amorphous mixed oxide of indium, gallium and zinc in the atomic proportions 2:1:1, O atom (bonded to 3 In and 1 Zn; 3.47 Å from the defect) at an O vacancy (charge +2; the missing O was bonded to 2 In and 1 Ga; nearest metals In at 2.0 Å, In at 2.3 Å, Ga at 2.5 Å, In at 3.1 Å and In at 3.4 Å) by r2SCAN meta-GGA (remark: such values missed their lab check; a learned potential made the glass; includes a lasting rearrangement of the glass) -> oxygen-17 quadrupolar coupling C_Q -2.89 MHz, quadrupolar asymmetry 0.27
amorphous In-Ga mixed oxide with a molar In-to-Ga ratio of 1:5, O atom (bonded to 1 In and 2 Ga at 1.79 to 2.16 Å), defect-free, quenched sample 4 by HSE06 on r²SCAN geometries (remark: such values missed their lab check; a learned potential made the glass) -> oxygen-17 quadrupolar coupling C_Q 5.35 MHz